DFT results

With r²SCAN, we obtain for an In atom (bonded to 5 O; to 4 O without the defect; 2.59 Å from the defect) at interstitial H (charge +1; as a hydroxyl; nearest metals Ga at 2.5 Å, In at 2.6 Å, In at 2.6 Å, In at 2.8 Å and Zn at 3.2 Å) in In-Ga-Zn oxide (amorphous, 2:3:1 metal atomic ratio) (remark: not checked against measurements; a learned potential made the glass; includes a lasting rearrangement of the glass; without the cell's charged background, about 0.2 eV higher per unit of positive charge; with the core hole its sign may differ) an initial-state In 1s core-level binding energy shift relative to the In average in the defect-free film of 0.14 eV and an initial-state chemical shift of the In 1s XPS binding energy from the same atom's defect-free value of 0.16 eV.

With r²SCAN, we obtain for an In atom (bonded to 6 O; 3.68 Å from the defect) at an O vacancy holding two H (charge 0; as two H on metals; the missing O was bonded to 3 In and 1 Ga; nearest metals In at 2.1 Å, Ga at 2.2 Å, In at 2.4 Å, In at 2.4 Å and Ga at 3.7 Å) in amorphous In-Ga-Zn oxide (In:Ga:Zn = 3:2:1) (remark: not checked against measurements; a learned potential made the glass; with the core hole its sign may differ) an initial-state In 1s core-level binding energy shift relative to the In average in the defect-free film of -0.21 eV and an initial-state chemical shift of the In 1s XPS binding energy from the same atom's defect-free value of -0.02 eV.